{"compound": "Ru₂LaSiAs", "space_group": "I4mm", "method": "hybrid DFT (HSE06)", "C33 [GPa]": 175.6, "C44 [GPa]": 90.98, "Hill-averaged Poisson ratio": 0.221, "longitudinal acoustic velocity (polycrystalline average) [km s⁻¹]": 5.639, "transverse sound velocity vt of the polycrystalline aggregate [km s⁻¹]": 3.376, "θD^el [K]": 425.1}
{"compound": "strontium silver lead chloride SrAg₂PbCl₆", "space_group": "R3̄", "system": "at 3 GPa", "method": "r2SCAN+rVV10", "V/N [Å³ per atom]": 25}
{"compound": "gallium sulfide Ga₂S₃", "space_group": "Fddd", "method": "r2SCAN+D3(BJ)", "remark": "doubtful", "ε∞ (isotropic average)": 8.228, "isotropically averaged refractive index n(λ → ∞)": 2.868, "measured": "Ga2S3 (γ, F-43m): electronic permittivity = 5.8 (298 K, infrared reflectivity)"}
{"compound": "Ge4Sn", "space_group": "C2/m", "method": "r2SCAN-L", "near-Fermi-level density of states (DOS, window half-width ≈ 0.2 eV) [states/eV per atom]": 0.019}
{"compound": "calcium lead titanium oxide CaPbTi₂O₆", "space_group": "Amm2", "method": "PET-OMAD-S (machine-learned potential)", "V/N [Å³ per atom]": 12}
{"compound": "Zn₃Mg₃S₂TeSe₃", "space_group": "Cm", "method": "DFT (PBEsol)", "E_f [eV atom⁻¹]": -0.9}
{"compound": "Zn₃MgSSe₃", "space_group": "P3m1", "method": "SCAN+rVV10", "E_f [eV atom⁻¹]": -1.0}
{"compound": "L12 Co₃Ti", "space_group": "Pm3̄m", "system": "+0.75% biaxial strain in the (001) plane", "method": "DFT (r2SCAN)", "remark": "doubtful", "volumetric mass density [g/cm³]": 8.071, "mean nearest-neighbour (NN) spacing [angstrom]": 2.529, "distance from titanium to the closest atom in its first coordination shell [angstrom]": 2.529, "longest Ti bond length in the first coordination shell [angstrom]": 2.555, "εzz (z normal to the (001) plane) [%]": -1.258}
{"compound": "Sr₃AsCl₃", "space_group": "Pm3̄m", "method": "PET-OMAD-S (machine-learned potential)", "longitudinal acoustic velocity (polycrystalline average) [km s⁻¹]": 4.377, "transverse sound velocity vt of the polycrystalline aggregate [km s⁻¹]": 2.496, "θD^el [K]": 262.4}
{"compound": "La-Ir-Al compound LaIr₂Al₃", "space_group": "P6/mmm", "method": "DFT (r2SCAN)", "near-Fermi-level density of states (DOS, window half-width ≈ 0.2 eV) [states/eV per atom]": 0.522, "polarization-averaged intraband plasma energy [eV]": 4.920, "Drude ħω_p (ab-plane component) [eV]": 3.136, "Drude ħω_p (c-axis component) [eV]": 7.277, "direction-averaged ρλ [10⁻¹⁶ Ω m²]": 15.17, "ρλ figure of merit for basal-plane transport [10⁻¹⁶ Ω m²]": 31.41}
{"compound": "Zn-Ni-Cu compound Zn₂NiCu", "space_group": "P4/mmm", "method": "DFT (PBEsol)", "E_f [eV atom⁻¹]": -0.2}
{"compound": "Ga₆PAs₅", "space_group": "C222", "method": "DFT (PBEsol)", "longitudinal acoustic velocity (polycrystalline average) [km s⁻¹]": 5.059, "transverse sound velocity vt of the polycrystalline aggregate [km s⁻¹]": 2.952, "θD^el [K]": 346.8}